Calculated properties

hexagonal CaIn2Sb2 [P63/mmc] by r2SCAN+rVV10 -> n(In 5s) per atom summed over filled states 1.1, centre of gravity of the occupied In 5s states with respect to the Fermi energy -6.35 eV, n(In 5p) per atom summed over filled states 1.9, n(Sb 5s) per atom summed over filled states 1.6, centre of gravity of the occupied Sb 5s states with respect to the Fermi energy -9.86 eV, n(Sb 5p) per atom summed over filled states 4.0
Sr2MgIn4Al3 [P-4m2] by r2SCAN -> R at λ = 450 nm 63 %, R at λ = 550 nm 60 %, R at λ = 633 nm 61 %, R at λ = 650 nm 60 %
rhombohedral Pa2O4S [R-3m] by r2SCAN -> computed direct band gap 1.71 eV, computed Eg^SOC 1.20 eV
monoclinic KV(SO4)2 [C2/m] by r2SCAN+U -> C11 71.5 GPa, C12 32.6 GPa, C13 10.0 GPa, C22 159 GPa, C23 25.5 GPa, C33 49.7 GPa
K2BaCeO4 [P2/m] by r2SCAN -> effective mass of electrons 35.00 m0
triclinic Nb3W2Mo2 [P-1] by r2SCAN -> average QTAIM charge of Nb 0.44 e, average QTAIM charge of W -0.44 e, average QTAIM charge of Mo -0.22 e
tetragonal YIr2CuB [P4/mmm] by r2SCAN -> zz component of the Y electric-field-gradient tensor in its principal axis system -8.33 ×10²¹ V/m², (Vxx − Vyy)/Vzz at the Y site 0.00, zz component of the Cu electric-field-gradient tensor in its principal axis system -2.74 ×10²¹ V/m², (Vxx − Vyy)/Vzz at the Cu site 0.00, Cu NQCC (absolute value) 14.6 MHz, position of the highest-frequency peak in the copper NQR spectrum 7.28 MHz
Hf2CoRhAs2 [Pm] by r2SCAN with spin–orbit coupling -> spin-orbit-induced spin splitting in the valence band 3 meV, valence-band spin-splitting coefficient α 0.08 eV Å, energy separation of the spin-split conduction bands 1 meV
trigonal Ti10AuSn6 [P-31m] by r2SCAN -> site-projected magnetic moment of Sn -0.03 μ_B
monoclinic Na3In(PO4)2 [C2/m] by r2SCAN -> C11 163 GPa, C12 37.1 GPa, C13 46.6 GPa, C22 180 GPa, C23 45.9 GPa, C33 136 GPa
monoclinic C6H7NO3 [P21/m] by HSE06 -> computed direct band gap 4.45 eV, computed Eg^SOC 4.23 eV
triclinic Ca4RuN4 [P-1] by r2SCAN -> hull distance 95 meV/atom, cohesion energy 4.53 eV/atom, theoretical density 3.86 g cm⁻³
C10H3Br2Cl2IN2 [P1] by r2SCAN+rVV10 -> K0 11 GPa
orthorhombic Nb2VSi6 [C222] by r2SCAN -> Nb-4d N(EF) per eV per Nb atom 0.75, V-3d N(EF) per eV per V atom 1.26, Si-3p N(EF) per eV per Si atom 0.11
tetragonal SrCaS2 [P4/nmm] by r2SCAN+rVV10 -> G 39.2 GPa, modulus of elasticity in tension 96.0 GPa, Poisson's ratio 0.22, theoretical density 3.17 g cm⁻³, bulk modulus B 58.0 GPa, universal anisotropy factor AU 0.46
Ni12IrPt3 [P4/mmm] by r2SCAN -> shortest Ni–Ir bond length 2.54 Å, shortest Ni–Ni bond length 2.54 Å, shortest Ni–Pt bond length 2.55 Å
triclinic C15H10F3N5O2 [P-1] by r2SCAN+rVV10 -> hull distance 368 meV/atom, cohesion energy 5.11 eV/atom, theoretical density 1.67 g cm⁻³
monoclinic In2CrZr2S6 [C2/m] by r2SCAN shifted to the HSE06 gap -> computed optical absorption onset relative to Eg 0.19 eV, photon energy at which the direct absorption coefficient reaches 10 μm⁻¹ 1.13 eV, optical absorption coefficient for vertical transitions at a wavelength of 589 nm 6.4 per μm, limiting efficiency of a 0.5-micrometre-thick solar cell based on the direct absorption spectrum 23.5 %
orthorhombic TiTa6Nb [Amm2] by r2SCAN -> avg. Bader vol. (Ti) 11.8 Å^3, avg. Bader vol. (Ta) 19.0 Å^3, avg. Bader vol. (Nb) 18.0 Å^3
triclinic FeGeSi30 [P1] by r2SCAN with spin–orbit coupling -> spin-orbit-induced spin splitting in the valence band 0.00 meV, energy separation of the spin-split conduction bands 0.00 meV
Zn11InGa [C2/m] by r2SCAN -> avg. Bader vol. (Zn) 15.5 Å^3, avg. Bader vol. (In) 23.1 Å^3, avg. Bader vol. (Ga) 17.9 Å^3
tetragonal Ca2PdCu4Ga3 [P-4m2] by r2SCAN -> G 17.1 GPa, modulus of elasticity in tension 47.9 GPa, Poisson's ratio 0.40, theoretical density 6.23 g cm⁻³, bulk modulus B 78.2 GPa, universal anisotropy factor AU 2.2
monoclinic CsAgBiBr5 [C2/c] by r2SCAN+rVV10 -> hull distance 57 meV/atom, cohesion energy 2.76 eV/atom, theoretical density 4.79 g cm⁻³, ΔEf with SOC -0.973 eV/atom
monoclinic HgTcF6 [C2/m] by r2SCAN+rVV10 -> effective mass of electrons 0.81 m0
rhombohedral TlRuF6 [R-3m] by r2SCAN shifted to the HSE06 gap -> n∞ 1.83, electronic contribution to the dielectric constant 3.34, n at 589 nm 1.91, Δn(λ → ∞) 0.042, Δn(589 nm) 0.071, photon energy at which the direct absorption coefficient reaches 1 μm⁻¹ 2.87 eV
monoclinic GaMoO3 [C2/c] by r2SCAN+U -> maximum sphere-projected spin moment 1.76 μ_B
cubic Na2Pd6P [Fm-3m] by r2SCAN -> spectral position of the reflectivity minimum 450 nm, reflectivity at the dip wavelength 35 %
triclinic RbAg2VCl8 [P-1] by r2SCAN+rVV10 -> net magnetic moment μ 0.00 μB per atom
orthorhombic Cs2ZnCrS4 [Fddd] by r2SCAN+rVV10 -> zz component of the Cs electric-field-gradient tensor in its principal axis system 7.07 ×10²¹ V/m², (Vxx − Vyy)/Vzz at the Cs site 0.58, Cs NQCC (absolute value) 0.586 MHz, position of the highest-frequency peak in the cesium NQR spectrum 0.121 MHz, zz component of the Zn electric-field-gradient tensor in its principal axis system -2.54 ×10²¹ V/m², (Vxx − Vyy)/Vzz at the Zn site 0.20
LiTlAgCl5 [C2/c] by r2SCAN+rVV10 -> shortest Li–Cl bond length 2.36 Å, shortest Ag–Cl bond length 2.55 Å, shortest Tl–Cl bond length 2.57 Å
monoclinic Ba2SrAl2As4 [C2/m] by HSE06 -> computed direct band gap 0.85 eV, computed Eg^SOC 0.75 eV
La3Fe [P-1] by r2SCAN -> ρλ product along the least favorable axis 39.4 ×10⁻¹⁶ Ω m²